Compound	Space group	Case	Theory	Remark	Result
amorphous phase of In-Ga-Zn-O with 3:1:1 cation stoichiometry	-	In atom (with a share of the trapped electrons; neighbours O at 2.06, 2.20, 2.27 and 2.40 Å; nearest metal Zn at 2.57 Å; 1.93 Å from the defect) at an O vacancy (charge 0; the missing O was bonded to 2 In and 2 Zn; nearest metals Zn at 1.5 Å, In at 1.9 Å, In at 2.3 Å, Zn at 2.3 Å and Zn at 3.5 Å)	r2SCAN	such values missed their lab check, which had only other elements; a learned potential made the glass; it may ionize in a larger cell	¹¹⁵In NMR quadrupolar coupling parameter C_Q -382 MHz; electric-field-gradient (EFG) asymmetry η 0.68
α-AlF3(01-12) at its fivefold-coordinated site	-	reaction Al* + F* + iPrOH(g) → Al(OiPr)* + HF(g) at a top Al atom (originally bonded to 5 F), simulation cell with a 1.92 nm² cross-section parallel to the surface	ωB97M-V//r2SCAN+rVV10	not checked against measurements	ΔE_rxn for the ligand-uptake step -0.15 eV
wurtzite-structure ZnS with 8.33% of its cation sites occupied by Mg	-	stress-free, one Zn44Mg4S48 SQS, most favourable unconstrained ferroelectric reversal path identified in a cell of 48 f.u.	HSE06 on r2SCAN+rVV10 geometries	not checked against measurements	polarization reversal barrier 69.8 meV per formula unit
HfAl3	I4/mmm	stoichiometric, D0_22 structure	r2SCAN + transition-state theory with r2SCAN vibrations	this method missed its lab check on diffusion in compounds; a lower path may exist	Ea(Hf, ∥ c, 300 °C) for net transport, non-tracer 4.58 eV; log₁₀ of the c-axis Hf diffusivity for net mass transport (not the tracer diffusivity) in cm²/s at 100 °C -62.4; log₁₀ of the c-axis Hf diffusivity for net mass transport (not the tracer diffusivity) in cm²/s at 300 °C -40.8; log₁₀ of the c-axis Hf diffusivity for net mass transport (not the tracer diffusivity) in cm²/s at 400 °C -34.8; Arrhenius pre-exponential term for net Hf transport diffusivity along [001], not tracer diffusivity 0.3 cm²/s; activation volume for net-transport (non-tracer) diffusion of Hf along the c axis 0.85 atomic volumes
aqueous cleavage of the Si-H bond of SiH(CH3)2-H (a cluster model of hydrogen-rich SiC or SiCO) by F⁻	-	associative pathway, 3 additional explicit waters, etchant concentration 1 mol/L	r2SCAN-D4/SMD//B3LYP-D4	this method missed its lab check	Gibbs free energy barrier at 25 °C (largest rise from the reactants or any preceding minimum) 86.6 kJ/mol; per-bond log10 TST rate (rate in s⁻¹) for 1 M etchant at T = 25 °C -2.4
TiB2	P6/mmm	Ca migration by the vacancy mechanism, on Ti's site, paired with a vacancy of Ti	RPBE on r2SCAN geometries	the same calculation in r2SCAN missed its lab check; may not be converged with the cell's size	activation energy for diffusion with a frozen-in vacancy concentration 5.81 eV
NH2/NH-terminated β-Si3N4(0001) (6.0 and 6.0 nm⁻², respectively)	-	reaction N-H* + Sn(iPr)(NMe2)3 → N-Sn(iPr)(NMe2)2* + HNMe2 (first ligand exchange), calculated in a cell of 1.50 square nanometers	r2SCAN+rVV10	-	theoretical HOMO–LUMO gap of the thin slab before reaction (including surface states) 3.70 eV; theoretical gap between the highest occupied and lowest unoccupied levels of the thin slab at the transition state (surface states included) 3.26 eV
Au(100) slab, initially bare, with F surface coverage of 17.8 atoms per square nanometre	-	reaction 1/2 F2(g) → F(surface), simulation cell with a 1.34 nm² cross-section parallel to the surface	RPBE//r2SCAN+rVV10	r2SCAN+rVV10 missed its lab check; a rebuilt layer, which a real surface needn't reach	mean energy of reaction for building up this coverage from zero -1.36 eV; mean energy change of the reaction on going from 11.9 nm⁻² to this coverage -1.25 eV
Ga_i near the a-Al2O3/a-InGa3Zn2O8 interface	-	6.7 Å into the amorphous InGa3Zn2O8 from interface 1, bonded to 5 O at charge +3	HSE06	one site in one model; the defect moves or rebonds away from this site	net spin moment, q = +3 0.00 Bohr magnetons; shortest bond length of the Ga atom, to O, charge state +3 1.874 Å; net atomic charge on the Ga atom from IAO population analysis, charge state +3 1.04 e
amorphous oxide of Ga and Zn in the atomic ratio 1:5	-	Zn atom (with a share of the trapped electrons; neighbours O at 1.94, 1.98 and 2.46 Å; nearest metal Ga at 2.42 Å; 1.51 Å from the defect) at an O vacancy with one H 2.8 Å away (charge -1; as H on metal; the missing O was bonded to 1 Ga and 2 Zn; the metals nearest to the vacant site are Zn at 1.5 Å, Ga at 1.6 Å, Zn at 1.9 Å, Zn at 3.2 Å and Zn at 3.5 Å)	r2SCAN ΔSCF	not checked against measurements; a learned potential made the glass; metals trap two of the electrons, and in HSE06 such forms are almost never as stable as charge +1; without the cell's charged background, about 0.2 eV higher per unit of positive charge	zinc 2p core-level binding energy minus its mean value in the film without defects 0.24 eV
short-circuited RuO2(100)/Pca2_1-Hf0.5Zr0.5O2(001)/RuO2(100) heterostructure with each electrode terminated by its O plane	-	8 cation planes thick, ordered alloy, rutile RuO2 strained to fit the film, abrupt single-domain model, polarization counted from cubic fluorite, with 1/2 O removed for each outermost cation at its top interface, polarized away from the top interface	LDA on r2SCAN+rVV10 geometries	not checked against measurements; an energy is sensitive to spin; the reference film became distorted at an interface; includes any change in the interface's reconstruction	relative formation energy ΔEf (stoichiometric interface as zero, O2 reservoir at 0 K, uncorrected) 2.77 eV per O removed
aqueous cleavage of the Si-Si bond of SiH(OSiH3)(SiH3)-SiH3 (a cluster model of silicon's native oxide) by water (helped by H3PO4)	-	associative pathway, 3 additional explicit waters, etchant concentration 1 mol/L	ωB97M-V/C-PCM//B3LYP-D4	this method missed its lab check	complexation free energy at 25 °C (reactant complex minus separated reactants) 31.1 kJ/mol; first transition-state free energy with respect to infinitely separated reactants (silicon–oxygen bond formation and hydrogen transfer, 25 °C) 129.5 kJ/mol; Gibbs free energy of the first intermediate (adduct) relative to the separated reactants at 25 °C 108.5 kJ/mol; ΔG‡ of TS2 (Si–Si scission, 25 °C) measured from the separated reactants 134.1 kJ/mol; second-intermediate free energy referenced to the free reactants (bond broken, entering group bonded to the centre, 25 °C) 93.8 kJ/mol; Gibbs free energy change from the separated reactants to the product complex at 25 °C -71.2 kJ/mol